First-principles data

Compound; System; Functional; Remark; Result
methylated a-SiO2 slab modeling SiOCH, bearing 2.8 Si-CH3 groups and 1.4 OH groups per nm²; reaction OH* + aniline → NHPh* + H2O, at a gas pressure of 10 Pa, in a 1.45 nm² simulation cell; transition-state theory on r2SCAN+rVV10; "not checked against measurements; one patch of a glass that a learned potential made; the slab may have a lower form; with estimated vibrations"; "Arrhenius activation energy of desorption of the gaseous product (250 °C) 0.41 eV; log10 of the prefactor of desorption of the gaseous product in s⁻¹ (250 °C) 16.6; log10 of the rate constant of desorption of the gaseous product in s⁻¹ (250 °C) 12.6"
amorphous Si3N4 with surface densities of 4.3 NH2 and 4.3 NH per nm²; "reaction C3H7Cl2Si* + H2O → C3H8Cl2OSi + H* at a full inhibitor layer of trichloro(propyl)silane (bound by Si(nPr)Cl3 + H* → SiC3H7Cl2* + HCl; 2.6 per nm²), at a gas pressure of 10 Pa, in a 1.16 nm² simulation cell"; transition-state theory on rev-vdW-DF2//r2SCAN+rVV10; "r2SCAN+rVV10 missed its lab check on layers' densities and losses; its edge-sharing tetrahedra may be unusually reactive; one patch of a glass that a learned potential made; the slab has a lower form"; "Arrhenius activation energy of desorption of the gaseous product (250 °C) 0.62 eV; log10 of the rate constant of desorption of the gaseous product in s⁻¹ (250 °C) 12.0"